Simulation summary

amorphous multicomponent oxide with In, Ga and Zn cations in a mole ratio of 1:2:1, Ga atom (bonded to 4 O at 1.83 to 1.89 Å), defect-free, quenched sample 3
functional: HSE06 on r2SCAN geometries
remark: such values missed their lab check; a learned potential made the glass
⁷¹Ga NMR quadrupolar coupling parameter C_Q: 19.3 MHz

amorphous In-Ga-Zn oxide (In:Ga:Zn = 4:2:3), Ga atom (bonded to 4 O; 3.28 Å from the defect) at an O vacancy holding two H (charge 0; as two H on metals; the missing O was bonded to 3 In; nearest metals In at 1.9 Å, In at 2.2 Å, In at 2.3 Å, Zn at 2.9 Å and Zn at 3.2 Å)
functional: r²SCAN
remark: such values missed their lab check; a learned potential made the glass; the sign means little, as η is near 1
⁷¹Ga NMR quadrupolar coupling parameter C_Q: -16.9 MHz
EFG asymmetry parameter η: 0.99

amorphous multicomponent oxide with In, Ga and Zn cations in a mole ratio of 1:3:2, Ga atom (bonded to 5 O at 1.84 to 2.08 Å) (the higher in coupling of 2 such), defect-free, quenched sample 3
functional: LAK on r2SCAN geometries
remark: such values missed their lab check; a learned potential made the glass
⁷¹Ga NMR quadrupolar coupling parameter C_Q: -9.8 MHz

amorphous InGaZnO4, Ga atom (bonded to 4 O at 1.80 to 1.90 Å), defect-free, quenched sample 2
functional: LAK on r2SCAN geometries
remark: such values missed their lab check; a learned potential made the glass
⁷¹Ga NMR quadrupolar coupling parameter C_Q: 17.4 MHz

amorphous gallium zinc oxide with an atomic Ga:Zn ratio of 5:1, Ga atom (bonded to 4 O; to 5 O without the defect; 2.86 Å from the defect) at an O vacancy holding one H (charge -1; as H on metal; the missing O was bonded to 2 Ga and 2 Zn; nearest metals Ga at 1.4 Å, Ga at 1.7 Å, Ga at 2.1 Å, Ga at 3.0 Å and Ga at 3.6 Å)
functional: r²SCAN
remark: such values missed their lab check; a learned potential made the glass; metals trap two of the electrons, and in HSE06 such forms are almost never as stable as charge +1
⁷¹Ga NMR quadrupolar coupling parameter C_Q: 20.9 MHz
EFG asymmetry parameter η: 0.52

amorphous gallium zinc oxide with an atomic Ga:Zn ratio of 1:1, Ga atom (bonded to 4 O; 3.87 Å from the defect) at an O vacancy (charge 0; the missing O was bonded to 2 Ga and 1 Zn; nearest metals Zn at 1.6 Å, Ga at 1.6 Å, Ga at 2.7 Å, Zn at 3.7 Å and Ga at 3.7 Å)
functional: LAK on r2SCAN geometries
remark: such values missed their lab check; a learned potential made the glass
⁷¹Ga NMR quadrupolar coupling parameter C_Q: -15.7 MHz

amorphous multicomponent oxide with In, Ga and Zn cations in a mole ratio of 10:1:1, Ga atom (bonded to 4 O; 3.01 Å from the defect) at interstitial H (charge +1; as a hydroxyl; nearest metals In at 2.6 Å, In at 2.7 Å, In at 2.8 Å, Ga at 3.0 Å and In at 3.2 Å)
functional: LAK on r2SCAN geometries
remark: such values missed their lab check; a learned potential made the glass
⁷¹Ga NMR quadrupolar coupling parameter C_Q: 15.8 MHz

amorphous multicomponent oxide with In, Ga and Zn cations in a mole ratio of 2:3:1, Ga atom (bonded to 4 O; to 5 O without the defect; 3.57 Å from the defect) at interstitial H (charge -1; as H on metal; nearest metals Ga at 1.5 Å, Ga at 1.9 Å, Ga at 3.1 Å, Ga at 3.6 Å and In at 3.8 Å)
functional: r²SCAN
remark: such values missed their lab check; a learned potential made the glass; usually not the lowest form at this charge; includes a lasting rearrangement of the glass
⁷¹Ga NMR quadrupolar coupling parameter C_Q: -25.9 MHz
EFG asymmetry parameter η: 0.35

amorphous multicomponent oxide with In, Ga and Zn cations in a mole ratio of 2:1:1, Ga atom (bonded to 4 O; to 5 O without the defect; 3.41 Å from the defect) at interstitial H (charge +1; as a hydroxyl; nearest metals In at 2.7 Å, In at 2.7 Å, In at 2.8 Å, In at 3.2 Å and Ga at 3.4 Å)
functional: LAK on r2SCAN geometries
remark: such values missed their lab check; a learned potential made the glass
⁷¹Ga NMR quadrupolar coupling parameter C_Q: 11.8 MHz

amorphous In-Ga-Zn oxide (In:Ga:Zn = 2:2:1), Ga atom (bonded to 4 O; to 5 O without the defect; 3.70 Å from the defect) at interstitial H (charge -1; as H on metal; nearest metals Ga at 1.8 Å, Zn at 1.9 Å, In at 2.0 Å, Ga at 3.3 Å and Zn at 3.7 Å)
functional: HSE06 on r2SCAN geometries
remark: such values missed their lab check; a learned potential made the glass; usually not the lowest form at this charge
⁷¹Ga NMR quadrupolar coupling parameter C_Q: -10.1 MHz

amorphous multicomponent oxide with In, Ga and Zn cations in a mole ratio of 4:1:1, Ga atom (bonded to 5 O; 3.96 Å from the defect) at an O vacancy (charge +2; the missing O was bonded to 2 In and 2 Ga; nearest metals Ga at 2.2 Å, In at 2.3 Å, In at 2.5 Å, Ga at 2.8 Å and Zn at 3.3 Å)
functional: r²SCAN
remark: such values missed their lab check; a learned potential made the glass; includes a lasting rearrangement of the glass
⁷¹Ga NMR quadrupolar coupling parameter C_Q: -17.1 MHz
EFG asymmetry parameter η: 0.58

amorphous gallium zinc oxide with an atomic Ga:Zn ratio of 2:1, Ga atom (bonded to 5 O; 3.91 Å from the defect) at interstitial H (charge +1; as a hydroxyl; nearest metals Zn at 2.2 Å, Zn at 2.4 Å, Zn at 2.5 Å, Ga at 2.7 Å and Zn at 2.9 Å)
functional: LAK on r2SCAN geometries
remark: such values missed their lab check; a learned potential made the glass
⁷¹Ga NMR quadrupolar coupling parameter C_Q: 10.1 MHz

amorphous multicomponent oxide with In, Ga and Zn cations in a mole ratio of 1:1:2, Ga atom (bonded to 4 O; 3.26 Å from the defect) at interstitial H (charge -1; as H on metal; nearest metals Zn at 1.8 Å, In at 1.9 Å, Zn at 2.9 Å, Ga at 3.0 Å and Zn at 3.2 Å)
functional: HSE06 on r2SCAN geometries
remark: such values missed their lab check; a learned potential made the glass; usually not the lowest form at this charge
⁷¹Ga NMR quadrupolar coupling parameter C_Q: 11.7 MHz

amorphous indium gallium oxide with an atomic In:Ga ratio of 1:2, Ga atom (bonded to 5 O; to 6 O without the defect; 3.74 Å from the defect) at an O vacancy (charge 0; the missing O was bonded to 1 In and 2 Ga; nearest metals Ga at 1.6 Å, Ga at 1.8 Å, In at 2.2 Å, Ga at 3.2 Å and Ga at 3.5 Å)
functional: LAK on r2SCAN geometries
remark: such values missed their lab check; a learned potential made the glass
⁷¹Ga NMR quadrupolar coupling parameter C_Q: -22.3 MHz

amorphous In-Ga-Zn oxide (In:Ga:Zn = 3:1:2), Ga atom (bonded to 5 O; to 4 O without the defect; 3.05 Å from the defect) at an O vacancy holding one H (charge +1; as H on metal; the missing O was bonded to 2 In, 1 Ga and 1 Zn; nearest metals In at 2.0 Å, In at 2.2 Å, Ga at 2.3 Å, Zn at 2.9 Å and Ga at 3.3 Å)
functional: LAK on r2SCAN geometries
remark: such values missed their lab check; a learned potential made the glass
⁷¹Ga NMR quadrupolar coupling parameter C_Q: 23.1 MHz

amorphous Ga2O3, Ga atom (bonded to 4 O; 3.50 Å from the defect) at an O vacancy (charge +2; the missing O was bonded to 3 Ga; nearest metals Ga at 2.3 Å, Ga at 2.4 Å, Ga at 2.7 Å, Ga at 3.0 Å and Ga at 3.3 Å)
functional: LAK on r2SCAN geometries
remark: such values missed their lab check; a learned potential made the glass
⁷¹Ga NMR quadrupolar coupling parameter C_Q: 31.9 MHz

amorphous gallium zinc oxide with an atomic Ga:Zn ratio of 1:2, Ga atom (bonded to 4 O at 1.84 to 1.87 Å), defect-free, quenched sample 1
functional: r2SCAN with semicore states
remark: such values missed their lab check; a learned potential made the glass
⁷¹Ga NMR quadrupolar coupling parameter C_Q: 9.6 MHz

amorphous indium gallium oxide with an atomic In:Ga ratio of 1:1, Ga atom (bonded to 5 O; 3.65 Å from the defect) at interstitial H (charge +1; as a hydroxyl; nearest metals In at 2.6 Å, In at 2.7 Å, Ga at 2.8 Å, In at 2.8 Å and Ga at 2.9 Å)
functional: HSE06 on r2SCAN geometries
remark: such values missed their lab check; a learned potential made the glass
⁷¹Ga NMR quadrupolar coupling parameter C_Q: -20.5 MHz

amorphous In-Ga-Zn oxide (In:Ga:Zn = 1:1:4), Ga atom (bonded to 4 O at 1.79 to 1.91 Å), defect-free, quenched sample 1
functional: r2SCAN with semicore states
remark: such values missed their lab check; a learned potential made the glass
⁷¹Ga NMR quadrupolar coupling parameter C_Q: -27.9 MHz

amorphous multicomponent oxide with In, Ga and Zn cations in a mole ratio of 3:1:1, Ga atom (bonded to 4 O; 3.08 Å from the defect) at interstitial H (charge +1; as a hydroxyl; nearest metals In at 2.4 Å, In at 2.5 Å, In at 2.6 Å, Ga at 3.1 Å and In at 3.1 Å)
functional: r²SCAN
remark: such values missed their lab check; a learned potential made the glass
⁷¹Ga NMR quadrupolar coupling parameter C_Q: -18.6 MHz
EFG asymmetry parameter η: 0.36

amorphous indium gallium oxide with an atomic In:Ga ratio of 1:5, Ga atom (bonded to 5 O at 1.84 to 2.17 Å), defect-free, quenched sample 1
functional: HSE06 on r2SCAN geometries
remark: such values missed their lab check; a learned potential made the glass; the sign means little, as η is near 1
⁷¹Ga NMR quadrupolar coupling parameter C_Q: -25.5 MHz

amorphous In-Ga-Zn oxide (In:Ga:Zn = 1:3:6), Ga atom (bonded to 4 O; 3.19 Å from the defect) at an O vacancy holding one H (charge -1; as H on metal; the missing O was bonded to 1 In, 2 Ga and 1 Zn; nearest metals Ga at 1.7 Å, Ga at 1.7 Å, Zn at 1.9 Å, In at 2.6 Å and Ga at 3.2 Å)
functional: LAK on r2SCAN geometries
remark: such values missed their lab check; a learned potential made the glass; metals trap two of the electrons, and in HSE06 such forms are almost never as stable as charge +1
⁷¹Ga NMR quadrupolar coupling parameter C_Q: 9.5 MHz

amorphous multicomponent oxide with In, Ga and Zn cations in a mole ratio of 2:1:2, Ga atom (bonded to 4 O at 1.81 to 1.88 Å), defect-free, quenched sample 2
functional: r²SCAN
remark: such values missed their lab check; a learned potential made the glass
⁷¹Ga NMR quadrupolar coupling parameter C_Q: -11.5 MHz
EFG asymmetry parameter η: 0.53